First-principles data

With PET-OMAD-S (machine-learned potential), we obtain for the neutral aluminum vacancy (V_Al) (6-fold site) in Al7Ag2La3 (space group R-3m, no. 166) (48-atom cell, from the pure elements) a formation energy E_f of 1.2 eV. With HSE06, we obtain for the ilmenite-type MnNaCl3 (0001) surface (12.3 Å film) a CBM depth below vacuum of 2.9 eV.